r2SCAN+SOC predicts that a substitutional gadolinium impurity at the titanium site in rock-salt titanium(IV) carbide (Fm-3m) (sublattice concentration 1/16) has a density of states within about 0.4 eV of the Fermi energy of 0.152 states/eV per atom, a net magnetic moment of the simulation cell (spin only) of 6.835 Bohr magnetons, a highest spin magnetic moment among all atomic sites of 6.677 Bohr magnetons and a largest absolute orbital contribution to an atom's magnetic moment of 0.025 Bohr magnetons. r2SCAN predicts that the (11-20) Na3SmBr6 surface (R-3) (3.7 Å thin film) has a computed band gap of 1.0 eV. HSE06 gives the (10-10) surface of Ca3NiIn3Ge2 (P-62m) (18.9 Å film) (remark: doubtful: it includes the strain energy of another functional's geometry) a surface energy of 1.0 J/m^2. r2SCAN predicts that a neutral vanadium-on-iridium antisite (site 2 of 2) in VMoIr6 (P-6m2) (supercell size: 24 atoms) has an average nearest-neighbor outward relaxation at the defect site of -0.013 angstrom and a largest host-atom relaxation distance of 0.061 angstrom. HSE06 gives a substitutional sodium impurity at the rubidium site (8-fold site) in Rb4CdCl6 (R-3c) (sublattice concentration 1/16) a computed maximum bandgap in the neighbourhood of the Fermi energy of 5.269 eV and a computed HOMO-LUMO energy gap ΔE_HL of 5.269 eV. PET-OMat-S+D3(BJ) (machine-learned potential) gives a substitutional aluminum impurity at the tin site in ZnSnAsSb (I212121) (sublattice concentration 1/8) an energy of substitution of -0.2 eV. PBEsol+U predicts that a substitutional antimony impurity at the copper site (site 1 of 2) in CuPtF6 (P-1) (sublattice concentration 1/6) (remark: doubtful) has a computed maximum bandgap in the neighbourhood of the Fermi energy of 1.223 eV. HSE06 gives the (110) Rh2AgSi surface (P4/mmm) (8.1 Å thin film) a density of states within about 0.2 eV of the Fermi energy of 0.439 states/eV per atom. HSE06 predicts that the (110) RuFe2Al3 surface (P4/mmm) (6.2 Å thin film) has a magnetic moment per atom of 0.9 Bohr magnetons per atom. HSE06 gives a substitutional sodium impurity at the silicon site in Zr2Si (dizirconium silicide) (I4/mcm) (sublattice concentration 1/8) a density of states within about 0.4 eV of the Fermi energy of 0.424 states/eV per atom. TM predicts that a substitutional hafnium impurity at the zirconium site in ZrMnFeP2 (I-4m2) (sublattice concentration 1/5) (remark: doubtful: it includes the strain energy of another functional's geometry) has an energy of substitution of 0.3 eV. optB88-vdW predicts that Mg5Ag5Zn2 (C2/m) has a density of states within about 0.4 eV of the Fermi energy of 0.284 states/eV per atom. HSE06 gives Mg2C (magnesium methanide) (Fm-3m) a bulk modulus B of 100 GPa. Measurements on it find a bulk modulus of 87 GPa (cubic). WC gives the (100) Pd13Si2 surface (P-1) (9.7 Å thin film) an E_vac − E_F of 4.7 eV. r2SCAN predicts that a substitutional nickel impurity at the rhodium site in HfRh2Ga (I4/mmm) (sublattice concentration 1/16) has an energy of substitution of 1.2 eV. rMS-RPBEl gives MnFeCo2As2 (Pmc21) a magnetic moment per atom of 1.1 Bohr magnetons per atom. r2SCAN gives a substitutional carbon impurity at the nitrogen site (site 2 of 3) in Mg3CrN4 (Pmn21) (sublattice concentration 1/16) an energy of substitution of 4.0 eV. r2SCAN predicts that the (0001) Ni3Fe surface (P63/mmc) (4.0 Å thin film) (remark: doubtful) has a magnetic moment per atom of 1.4 Bohr magnetons per atom. r2SCAN+rVV10 gives a substitutional phosphorus impurity at the carbon site in SnC2O4 (tin oxalate) (C2/c) (sublattice concentration 1/12) a net magnetic moment of the simulation cell (spin only) of 1 Bohr magnetons and a highest spin magnetic moment among all atomic sites of 0.109 Bohr magnetons. r2SCAN gives Ca2Rh4AlSi3 (P-4m2) a density of states within about 0.4 eV of the Fermi energy of 0.402 states/eV per atom. r2SCAN predicts that CoPd2Ni5 (Immm) has an atomic volume of 12 Å³ per atom. PBEsol gives a substitutional yttrium impurity at the palladium site (site 1 of 3) in PdSe (palladium monoselenide) (P42/m) (sublattice concentration 1/16) an energy of substitution of -3.1 eV. HSE06 gives a substitutional chlorine impurity at the boron site in CrB-type niobium monoboride (sublattice concentration 1/14) a density of states within about 0.4 eV of the Fermi energy of 0.286 states/eV per atom. HSE06 gives Mn2Ge (I4/mmm) (remark: doubtful: the cells may be in different spin or electronic states, so their differences needn't come from the stated change) a density of states within about 0.2 eV of the Fermi energy of 0.396 states/eV per atom, a spin polarisation in the vicinity of the Fermi level of -23.23 % and a highest spin magnetic moment among all atomic sites of 3.764 Bohr magnetons. mBEEF predicts that Ge substituting for B in AlB3N4 (P-43m) (1 in 12) has an energy of substitution of 5.5 eV. r2SCAN+SOC gives Mo4W5Ir3Pt3Al9 (P1) (remark: doubtful: it includes the strain energy of another functional's geometry) a formation enthalpy of -0.2 eV per atom. r2SCAN+SOC predicts that a neutral aluminum interstitial in Pt2NiAl3 (R3m) (supercell size: 24 atoms) has a density of states within about 0.4 eV of the Fermi energy of 0.396 states/eV per atom. BEEF-vdW predicts that the (10-11) Fe4Co3 surface (R-3m) (10.1 Å thin film) (remark: doubtful: it includes the strain energy of another functional's geometry) has a surface energy of 2.7 J/m^2. r2SCAN gives a neutral Te vacancy (next to 3 Cu and 1 V) in Cu6TaVTe8 (P-4m2) (32-atom cell, from the pure elements) (remark: doubtful: it includes the strain energy of another functional's geometry) an E_form of 3.3 eV. MACE-MPA-0 (machine-learned potential) gives Fe2Pd8Pt (C2/m) an atomic volume of 15 Å³ per atom. HSE06 predicts that the (11-20) Sc4PtAu2Zn surface (R-3m) (9.4 Å thin film) has a density of states within about 0.2 eV of the Fermi energy of 0.632 states/eV per atom. r2SCAN+rVV10 gives a substitutional iodine impurity at the tellurium site (3-fold site) in RuFeTe4 (P2/m) (sublattice concentration 1/16) (remark: doubtful: the run may have ended in a false, metastable or unconverged electronic or spin state) an energy of substitution of 1.1 eV.